DFT-HSE06 gives a nickel interstitial defect (Ni_i) in monoclinic hafnium(IV) oxide (charge -1, spin 1/2, about C1 symmetry, nucleus: Hf with 7 O at 2.10 to 2.29 Å and 1 Ni at 2.61 Å, 2.61 Å from the atom with the most spin) (remark: hardly checked against measurements for such a metal; this charge is never the stable one; the orbital term is left out, and may be large; the isotropic part lacks core polarization) a principal ¹⁷⁷Hf hyperfine value (smallest in size) of -16.1 MHz, a principal ¹⁷⁷Hf hyperfine value (middle in size) of -17.6 MHz and a principal ¹⁷⁷Hf hyperfine value (largest in size) of -18.8 MHz.